Calculated properties

compound  symmetry  case  method  remark  result
Mg3Ni2Al9 intermetallic  Immm, No. 71  (121) surface plane, no spin  r2SCAN+rVV10  perhaps lowered by a distortion  surface energy per unit area 1.09 J m⁻²
zinc oxide (ZnO)  -  point defect Mg_i  the study of a defect (r2SCAN, against HSE06's band edges)  -  interstitial formation energy at mid-gap (elemental reference) -1.94 eV
AsS2  P2_1, No. 4  -  r2SCAN+rVV10  -  chain–chain binding energy E_bind 216 meV/Å
thallium protactinium oxide (TlPaO3)  Pm-3m, No. 221  -  HSE06  -  calculated E_g^dir 4.20 eV; calculated E_g^SOC 3.86 eV
VW2B4  Immm  (112) surface  r²SCAN  on (112), O next to W, H to B and W  r2SCAN activation energy for dissociation of adsorbed H2O 0.82 eV; r²SCAN transition state energy for dissociative chemisorption of H2O -0.04 eV; E_ads(dissociated H2O, adjacent fragments, r2SCAN) -0.97 eV
CrGeTe3  R-3  scheme: MBD-FI, parts: layers  HSE06 without dispersion (on r2SCAN+rVV10's structures)  -  HSE06 exfoliation energy without dispersion correction -0.7 meV Å⁻²
lithium strontium niobium oxide (Li2Sr2Nb3O10)  I4/mmm, No. 139  (100) surface plane  r²SCAN  -  work function 2.36 eV
BeCN2  I-4m2  -  HSE06  -  calculated energy band gap 5.01 eV
Y3Ni6Al2 intermetallic  Im-3m, No. 229  (110) surface plane  r²SCAN  -  r2SCAN-calculated energy of nondissociative adsorption of H2 -0.15 eV
Ca2PN3  Cmc2_1, No. 36  -  HSE06  -  calculated energy band gap 3.61 eV
B2 VFe(210) surface  -  -  r²SCAN  -  surface energy per unit area 2.71 J m⁻²
CoAl4 intermetallic  Cmmm, No. 65  point defect Cl_i  r²SCAN  with the framework broken  interstitial chlorine binding energy -1.56 eV
La2Fe2P2N  C2/m, No. 12  -  r²SCAN  -  bulk modulus 100 GPa
MnZr3(P2O7)4  P1, No. 1  -  r²SCAN  the magnetic order is undecided  largest local moment 2.39 Bohr magnetons; spontaneous magnetization 0.06 T; ferromagnetic stabilization energy relative to the lowest competing magnetic order 0.0 meV per magnetic atom
TaTeS(001) surface  P2_1/m, No. 11  -  r2SCAN+rVV10  -  work function 5.38 eV
aragonite calcium carbonate  -  -  r2SCAN+rVV10  -  single-particle level of the hole polaron measured from the VBM 2.00 eV; stabilisation energy of the self-trapped hole relative to the delocalised hole 0.76 eV
titanium tin oxide (TiSnO4)  P-42_1m, No. 113  -  derived from HSE06, and from the study of self-trapping (r2SCAN, with the carrier's self-interaction removed), with any spin-orbit correction  -  calculated bandgap with any SOC correction, minus the depth of the electron polaron level 2.60 eV
Fe6CoAl  R-3m  (11-20) surface  r²SCAN  -  surface energy per unit area 2.40 J m⁻²
cubic lead scandium tantalate  -  -  HSE06  -  calculated energy band gap 3.65 eV
potassium phosphide (K2P3)  Fmmm, No. 69  -  the study of doping limits (r2SCAN+rVV10, against HSE06's band edges)  -  lowest Fermi level attainable by p-type doping, referenced to the VBM -0.61 eV
Cu2HgSiTe3Se  Cm, No. 8  -  r²SCAN  -  density ρ 6.38 g/cm³; energy relative to the most stable decomposition products 26 meV atom⁻¹; crystal binding energy relative to isolated atoms 2.97 eV/atom
ordered In0.5Ga0.5O(0001) surface  R-3m, No. 166  -  r²SCAN  -  surface energy per unit area 0.53 J m⁻²
Pt5Zn6 intermetallic  Immm, No. 71  (101) surface plane  r²SCAN  -  work function 4.51 eV
zinc pyroarsenate (Zn2As2O7)  C2/m, No. 12  -  HSE06  -  calculated energy band gap 4.17 eV